Calculated properties

DFT (PBEsol) run on amorphous SiO2 surface with 4.1 OH groups per nm², band of the Si-O stretch of OH bonded to Si (mixed with the bend of OH bonded to Si; motion of the slab's own bonds; the 2nd highest in wavenumber of 3 such; one mode per cell) at the reacting site after the step O-H* + SiMe3Cl → O-SiMe3* + HCl, 1.5 nm² surface cell (remark: not checked against measurements; one small patch, and a learned potential made the glass; the product may have lower forms) finished: IR intensity per cell with the field normal to the surface = 96 km/mol